[LAK on r²SCAN geometries] low-density a-InGaZnO₄ (ρ = 4.75 g/cm³), Ga atom (bonded to 4 O; 3.66 Å from the defect) at interstitial H (charge +1; as a hydroxyl; nearest metals Ga at 2.5 Å, In at 2.8 Å, In at 2.9 Å, In at 3.0 Å and In at 3.0 Å) (remark: such values missed their lab check; a learned potential made the glass; includes a lasting rearrangement of the glass): gallium-71 quadrupolar coupling C_Q = 21.6 MHz